Calculated properties

[harmonic transition-state theory on RPBE//rev-vdW-DF2] reaction Ru(PhEt)(chd)* → Ru(cyclo[C(CHCH3)CHCHCHCHCH])(chd)* + H* on Ru(0001) precovered with 0.6 PhEt per nm², 1.59 nm² cell, PhEt: ethylbenzene, chd: 1,3-cyclohexadiene (remark: any barrier to entering the layer is left out; may be too fast, as any rise to the separated fragments isn't counted): log₁₀ of the reaction probability per gas-surface collision at 300 °C, without blocking by the layer = -14.9
[harmonic transition-state theory on rev-vdW-DF2] the reaction CO2* → CO* + O* on Mo(110) precovered with 5.3 C per nm², 1.12 nm² cell (remark: this method missed its lab check on clean surfaces' barriers; the layer has a lower arrangement that the search missed; the surface itself rearranges; any barrier to entering the layer is left out): log₁₀ of the reaction probability per gas-surface collision at 300 °C, without blocking by the layer = 0.0